Calculated properties

At the B2GP-PLYP-D3(BJ)//ωB97X-D3(BJ) level, the gas-phase ion-pair formation e⁻ + InF3(OMe2) → InF3⁻ + Me2O⁺ + e⁻ (remark: not checked against measurements) shows a thermochemical onset at 0 K of 8.57 eV.